Simulation summary

| Formula | Theory | Remark | Result |
|---|---|---|---|
| Al₂O₃(01-12) [R-3c] with a ZrO₂(110) [Pca2₁] overlayer | r2SCAN+rVV10 | - | work of separation W_sep 2.00 J/m^2; shortest film–substrate distance 1.81 Å; interface dipole potential step ΔV -0.27 eV |
| TiN(001) on TiSi2(010) (C49 structure) | r2SCAN+rVV10 | - | work of separation W_sep 1.67 J/m^2; effective work of adhesion min(W_sep, 2γ_metal) 1.67 J/m^2; Young's contact angle 94 degrees; interfacial distance 1.90 Å |
| Os(0001)/TiO₂(101) (anatase type) interface | r2SCAN+rVV10 with HSE06 band edges | - | electron Schottky barrier 0.32 eV |
| VSi₂/diamond(111) stack | r²SCAN | - | specific interfacial energy 3.38 J/m^2 |
| Tl(0001)/TiO₂(110) (rutile type) interface | r2SCAN+rVV10 | - | interfacial distance 2.19 Å |
| Sn(100) on ZnTiO3(0001) (ilmenite structure) | r2SCAN+rVV10 | this method failed a lab check: a work of adhesion's change between two substrates | work of separation W_sep 0.67 J/m^2; effective work of adhesion min(W_sep, 2γ_metal) 0.67 J/m^2; Young's contact angle 83 degrees |
| amorphous HfSiO₄ with a crystalline TiW metal gate, with 2 interfacial O atoms per nm² | r²SCAN | a learned potential made the glass; this method failed its lab check | effective metal work function 4.194 eV |
| HfS₂(0001) [P-3m1] with an AlGaN₂(110) [Pmc2₁] [wurtzite (10-10)] overlayer | r2SCAN+rVV10 | - | work of separation W_sep 0.42 J/m^2; shortest film–substrate distance 2.57 Å; interface dipole potential step ΔV 0.20 eV |
| Ti5Sn3 on Si(001) | r2SCAN with HSE06 band edges | this method failed its lab check | electron Schottky barrier 0.24 eV; hole Schottky barrier 0.88 eV |
| amorphous Al₀.₇Si₀.₃ON₀.₄₃/GaN heterojunction | dielectric-dependent PBE0 | a learned potential made the glass | calculated band gap of the dielectric 6.119 eV |
| P63/mmc C(0001) on P312 SrGeTeO6(11-22) | r2SCAN+rVV10 | - | shortest film–substrate distance 2.91 Å; interface dipole potential step ΔV -0.17 eV |
| Pd(111) [Fm-3m] with a Ca(OH)₂(0001) [P-3m1] overlayer | r2SCAN+rVV10 | this method missed its lab check | optical dielectric constant of the film along the surface normal 2.49 |
| Pm-3m CoAl(110) on Pm-3m FeCo(110) | r2SCAN+rVV10 | - | work of separation W_sep 5.83 J/m^2; shortest film–substrate distance 2.42 Å; contact potential difference V_CPD -0.01 eV |
| TaN/O-terminated diamond(111) stack | r2SCAN with HSE06 band edges | this method failed its lab check | electron Schottky barrier 3.08 eV; hole Schottky barrier 2.22 eV |
| CuInSe₂(110) [I-42d]/AlAs(110) [F-43m] heterojunction | HSE | this method missed its lab check | ΔEc (film relative to the substrate) -1.06 eV |
| Pd(111)/ζ-Fe2N-type Mo₂C(101) interface | r2SCAN+rVV10 | - | interfacial distance 1.91 Å |
| amorphous HfSiO₄ with a crystalline NbN metal gate, with 2 interfacial O atoms per nm² | r2SCAN with HSE06 band edges | a learned potential made the glass; doubtful | hole Schottky barrier 3.824 eV |
| Co₂MnSi(110) [Fm-3m] with a LaRh₂(110) [Fd-3m] overlayer | r2SCAN+rVV10 | - | work of separation W_sep 3.61 J/m^2; shortest film–substrate distance 2.34 Å; contact potential difference V_CPD -0.87 eV |
| AlF₃(0001) [R-3c] with an YH₂(111) [Fm-3m] overlayer | r2SCAN+rVV10 | - | shortest film–substrate distance 2.24 Å; interface dipole potential step ΔV -3.40 eV |
| Ibam Ba2ZnSb2(010) on P21/c La2SiO5(100) | r2SCAN+rVV10 with HSE06 band edges | - | ΔEv (film relative to the substrate) 4.13 eV; ΔEc (film relative to the substrate) -1.50 eV |
| AgZn/ZnSe(110) stack | r2SCAN with HSE06 band edges | this method failed its lab check | electron Schottky barrier 0.99 eV; hole Schottky barrier 1.30 eV |
| amorphous ZrO₂ with a Pd metal gate | r²SCAN | a learned potential made the glass; this method failed a lab check: effective work function on HfO₂ | effective metal work function 4.964 eV |
| LuSi on Si(001), with segregated Te | r2SCAN with HSE06 band edges | this method failed its lab check | electron Schottky barrier 0.29 eV; hole Schottky barrier 0.83 eV |
| P-3m1 SrMg2As2(0001) on Fm-3m BaS(100) | r2SCAN+rVV10 | - | work of separation W_sep 0.59 J/m^2; shortest film–substrate distance 2.62 Å; interface dipole potential step ΔV 0.98 eV |